Calculated properties

rev-vdW-DF2 run on ZnBaSb₂ (#129), (001) biaxial strain, ε = +2.4% (remark: doubtful) finished: DOS within ~0.2 eV of E_F = 0.200 states/eV per atom
AM05 run on NiRhRu₄ (#156), under 5 GPa finished: DOS within ~0.2 eV of E_F = 1.016 states/eV per atom
HSE06 run on AlTi₂C MAX phase, (10-10) biaxial strain, ε = +1.5% finished: DOS within ~0.2 eV of E_F = 0.240 states/eV per atom, elastic strain energy = 6.913 meV atom⁻¹, mean in-plane stress (negative in compression) = 5.132 GPa
M11-L run on MoNb (#166) finished: DOS within ~0.2 eV of E_F = 0.846 states/eV per atom, mean Fermi speed = 5.808 10⁵ m/s
PBEsol run on BAl₄PSb₄ (#160) finished: DOS within ~0.2 eV of E_F = 0.029 states/eV per atom
optB88-vdW run on PtTa (#51) finished: DOS within ~0.2 eV of E_F = 0.832 states/eV per atom, mean Fermi speed = 3.860 10⁵ m/s, G_H = 107.6 GPa, E_Hill = 282.0 GPa, polycrystalline Poisson's ratio ν (Hill average) = 0.311, longitudinal wave velocity of the polycrystalline aggregate = 4.547 km s⁻¹
LDA run on NiPd₂WGe₂ (#115) finished: DOS within ~0.2 eV of E_F = 0.990 states/eV per atom
rSCAN run on Co3Cu (P-6m2), +1.6% biaxial strain in the (0001) plane finished: DOS within ~0.2 eV of E_F = 0.899 states/eV per atom, mean Fermi speed = 2.932 10⁵ m/s, spin polarization around the Fermi energy = -70.05 %, largest single-site spin moment (m_max) = 1.803 Bohr magnetons
SCAN+rVV10 run on Al₄Co₂RhRu (#139), (001) biaxial strain, ε = +1.5% (remark: doubtful: the average over energy may be far from the value at the Fermi level itself, and can even change the other way) finished: DOS within ~0.2 eV of E_F = 0.245 states/eV per atom
SOGGA run on Ag₃Cd (#12) finished: DOS within ~0.2 eV of E_F = 0.247 states/eV per atom, mean Fermi speed = 12.59 10⁵ m/s, ΔE relative to Pm-3m = 9.04 meV atom⁻¹
rSCAN run on Ni3In2Bi (P6/mmm) finished: DOS within ~0.2 eV of E_F = 0.672 states/eV per atom
AM05 run on Sn₅Ag₃ (#47) (remark: doubtful) finished: DOS within ~0.2 eV of E_F = 0.326 states/eV per atom
r2SCAN run on indium bismuthide (#129), (100) biaxial strain, ε = +4.5% (remark: doubtful) finished: DOS within ~0.2 eV of E_F = 0.331 states/eV per atom, mean Fermi speed = 5.130 10⁵ m/s, elastic strain energy = 13.63 meV atom⁻¹
PBEsol run on TiZrHf₆N₂ (#123) finished: DOS within ~0.2 eV of E_F = 0.831 states/eV per atom, G_H = 89.19 GPa, E_Hill = 225.1 GPa, second-order elastic constant C11 = 259.5 GPa, second-order elastic constant C12 = 107.0 GPa, second-order elastic constant C13 = 107.2 GPa
r²SCAN-L run on In2AlP3 (I4/mmm) finished: DOS within ~0.2 eV of E_F = 0.445 states/eV per atom
HSE06 run on PdIrSi (#129) finished: DOS within ~0.2 eV of E_F = 0.486 states/eV per atom
PBEsol run on Al₄Ir₂Co (#12) finished: DOS within ~0.2 eV of E_F = 0.679 states/eV per atom
PBEsol run on HfNiAl (P-62m), -3.6% uniaxial strain along [1-100], other dimensions held finished: DOS within ~0.2 eV of E_F = 0.435 states/eV per atom, uniaxial stress (tension positive) = -9.780 GPa
r2SCAN run on W5Co (Cmmm) finished: DOS within ~0.2 eV of E_F = 0.522 states/eV per atom, spin polarization around the Fermi energy = 6.95 %, largest single-site spin moment (m_max) = 1.778 Bohr magnetons
PBEsol run on Ta3Co5 (Cmmm), -3.6% uniaxial strain along [010] finished: DOS within ~0.2 eV of E_F = 0.922 states/eV per atom, elastic strain energy = 11.40 meV atom⁻¹, uniaxial stress (tension positive) = -7.727 GPa
HLE17 run on Sc2Pd3Ag (P4mm), -2% biaxial strain in the (001) plane finished: DOS within ~0.2 eV of E_F = 0.592 states/eV per atom
r2SCAN run on LuTe (P63/mmc) (remark: doubtful) finished: DOS within ~0.2 eV of E_F = 0.370 states/eV per atom
SG4 run on Hf2IrPtCu2Al2 (P-4m2) finished: DOS within ~0.2 eV of E_F = 0.493 states/eV per atom
mBEEF run on iron carbodiimide (#194) (remark: not the ground state) finished: DOS within ~0.2 eV of E_F = 0.433 states/eV per atom, spin polarization around the Fermi energy = -100 %, largest single-site spin moment (m_max) = 3.638 Bohr magnetons
HSE06 run on UGeSe (#139), under uniaxial strain of +0.5% in the [001] direction finished: DOS within ~0.2 eV of E_F = 0.182 states/eV per atom, spin polarization around the Fermi energy = 8.40 %, largest single-site spin moment (m_max) = 1.944 Bohr magnetons [measured: unstrained UGeSe (UGeTe type, I4/mmm): ordered moment 0.3 μB (for U)]
r2SCAN run on Ni₂Rh₅Re (#139) finished: DOS within ~0.2 eV of E_F = 1.013 states/eV per atom, spin polarization around the Fermi energy = -21.17 %, largest single-site spin moment (m_max) = 0.701 Bohr magnetons
r2SCAN run on SnIn₂Cu₄ (#166) (remark: doubtful) finished: DOS within ~0.2 eV of E_F = 0.243 states/eV per atom
r2SCAN run on In3AsSb2 (Cm), +0.8% uniaxial strain along [010] finished: DOS within ~0.2 eV of E_F = 0.378 states/eV per atom
r2SCAN run on Ti₅Sb (#65) finished: DOS within ~0.2 eV of E_F = 1.068 states/eV per atom
r2SCAN run on VNi5Cu2 (I4/mmm) finished: DOS within ~0.2 eV of E_F = 0.689 states/eV per atom
PBEsol run on Hf3Zr2N4 (C2/m), -2.4% biaxial strain in the (001) plane finished: DOS within ~0.2 eV of E_F = 0.315 states/eV per atom, elastic strain energy = 22.64 meV atom⁻¹, mean in-plane stress (negative in compression) = -12.24 GPa
PBEsol run on indium (#229) finished: DOS within ~0.2 eV of E_F = 0.464 states/eV per atom, mean Fermi speed = 14.97 10⁵ m/s